When D019 SnMn3 is calculated with GGA-PBEsol, the lowest q = 0 optical phonon frequency ν_opt (minus sign if imaginary) is 84.86 1/cm.